DFT results

the gas–solid reaction CoH(PF₃)₄(g) + 2 SiHCl₃(g) + 3/2 H₂(g) -> CoSi₂(s) + 4 PF₃(g) + 6 HCl(g) was studied in RPBE//rev-vdW-DF2 (remark: this method missed its lab check, putting depositions too far uphill), where its electronic reaction energy equals 4.46 eV, its reaction free energy with each gas at 1 bar (200 °C) equals 0.23 eV, its reaction free energy with each gas at 1 bar (300 °C) equals -0.59 eV and its reaction free energy with each gas at 1 bar (400 °C) equals -1.39 eV.

Within RPBE//rev-vdW-DF2, the reaction MoO2Cl2(g) + 4 CH3OH(g) → Mo(s) + 4 CO(g) + 5 H2(g) + 2 HCl(g) + 2 H2O(g) (remark: this method missed its lab check, putting depositions too far uphill) is found to have an electronic reaction energy of 6.47 eV, a reaction free energy with each gas at 1 bar (200 °C) of 0.19 eV, a reaction free energy with each gas at 1 bar (300 °C) of -0.83 eV and a reaction free energy with each gas at 1 bar (400 °C) of -1.85 eV.